With PBE0-D3(BJ)//ωB97X-D3(BJ), we obtain for the gas-phase dissociative electron attachment e⁻ + SnMeI3 → SnI3⁻ + CH3 (remark: not checked against measurements) a thermochemical threshold energy at 0 K of -1.29 eV.